Crystal & Symmetry & Case & Functional & Result \\
\hline
alpha-bismuth oxide(010) & - & terminated by O over Bi & r²SCAN & O surface-atom displacement along the outward normal, referenced to the slab center -0.06 angstrom \\
LaAu & Cmcm & (110) surface, ending in Au over La & r²SCAN & Au surface-atom displacement along the outward normal, referenced to the slab center -0.28 angstrom \\
InVF4 & C2/c & (31-1) surface, ending in F over F and F & r2SCAN+U & F surface-atom displacement along the outward normal, referenced to the slab center -0.11 angstrom \\
columbite-type magnesium metavanadate(010) & - & terminated by 2 O over 2 O, 2 O and MgV$_2$ & r²SCAN & O surface-atom displacement along the outward normal, referenced to the slab center 0.69 angstrom \\
Co$_3$Ga$_2$Ge$_2$(011) & Immm & terminated by Ga over Co & r²SCAN & Ga surface-atom displacement along the outward normal, referenced to the slab center -0.01 angstrom \\
NbSn$_2$(001) & Fddd & terminated by a half-occupied layer of Sn over Sn & r²SCAN & Sn surface-atom displacement along the outward normal, referenced to the slab center -0.56 angstrom \\
LaRhSi(100) & P2$_1$3 & terminated by Si over La & r²SCAN & Si surface-atom displacement along the outward normal, referenced to the slab center -0.18 angstrom \\
Rb$_3$VO(CO$_3$)(O$_2$)$_2$(010) & Cm & terminated by Rb over O & r²SCAN & Rb surface-atom displacement along the outward normal, referenced to the slab center -0.11 angstrom \\
Ba2RuH6 & Fm-3m & (111) surface, ending in Ba over 3 H & r²SCAN & Ba surface-atom displacement along the outward normal, referenced to the slab center -0.06 angstrom \\
Ba2Ca2BiSbS & I4mm & (110) surface, ending in half a plane of Ca over Ba2BiSbS & r2SCAN+rVV10 & Ca surface-atom displacement along the outward normal, referenced to the slab center -0.58 angstrom \\
V$_6$O$_{11}$(103) & P$\bar{1}$ & terminated by 2 O over 2 O and 2 O & r²SCAN & O surface-atom displacement along the outward normal, referenced to the slab center -0.02 angstrom \\
double perovskite Sr$_2$CaIrO$_6$(10$\bar{1}$) & - & terminated by O over O and O & r²SCAN & O surface-atom displacement along the outward normal, referenced to the slab center -0.31 angstrom \\
ZrPd$_2$(101) & I4/mmm & terminated by Pd over Zr & r²SCAN & Pd surface-atom displacement along the outward normal, referenced to the slab center -0.14 angstrom \\
Fe$_3$Pd$_4$(31$\bar{1}$) & C2/m & terminated by Fe$_3$Pd$_4$ over Fe$_3$Pd$_4$ & r²SCAN & Pd surface-atom displacement along the outward normal, referenced to the slab center 0.01 angstrom \\
Ba2Ag3AlSn4 & P-4m2 & (112) surface, ending in AgSn over Ba2AgAlSn2 & r²SCAN & Ag surface-atom displacement along the outward normal, referenced to the slab center -0.36 angstrom; Sn surface-atom displacement along the outward normal, referenced to the slab center 0.13 angstrom \\
bcc chromium(110) & - & terminated by Cr over Cr & r²SCAN & Cr surface-atom displacement along the outward normal, referenced to the slab center -0.01 angstrom \\
Sc5AsSe4 & Immm & (001) surface, ending in ScSe over Se & r²SCAN & Se surface-atom displacement along the outward normal, referenced to the slab center 0.11 angstrom; Sc surface-atom displacement along the outward normal, referenced to the slab center -0.30 angstrom \\
YAuSn(10$\bar{1}$0) & P6$_3$mc & terminated by a half-occupied layer of Y over AuSn & r²SCAN & Y surface-atom displacement along the outward normal, referenced to the slab center -0.56 angstrom \\
C$_{14}$H$_{28}$Cu$_2$O$_{20}$(010) & P$\bar{1}$ & terminated by H (out of HO) over H, H (out of H$_2$O), HO (out of H$_2$O), O (out of HO) and H & r2SCAN+rVV10 & H surface-atom displacement along the outward normal, referenced to the slab center -0.93 angstrom \\
TmCuGe(10$\bar{1}$0) & P6$_3$/mmc & terminated by a half-occupied layer of Tm over CuGe & r²SCAN & Tm surface-atom displacement along the outward normal, referenced to the slab center -0.36 angstrom \\
B82-Zr$_2$Al(0001) & - & terminated by a half-occupied layer of Zr over ZrAl & r²SCAN & Zr surface-atom displacement along the outward normal, referenced to the slab center -0.23 angstrom \\
SmZn$_2$Al$_2$(001) & I4/mmm & terminated by a half-occupied layer of Sm over Zn & r²SCAN & Sm surface-atom displacement along the outward normal, referenced to the slab center -0.33 angstrom \\
SrSn$_4$Te$_5$(105) & Immm & terminated by SrSn$_4$Te$_5$ over SrSn$_4$Te$_5$ & r2SCAN+rVV10 & Te surface-atom displacement along the outward normal, referenced to the slab center 0.00 angstrom; Sn surface-atom displacement along the outward normal, referenced to the slab center -0.16 angstrom; Sr surface-atom displacement along the outward normal, referenced to the slab center 0.01 angstrom \\
Ca3Zn9Al2 & Immm & (001) surface, ending in Ca over 2 Zn & r²SCAN & Ca surface-atom displacement along the outward normal, referenced to the slab center 0.05 angstrom \\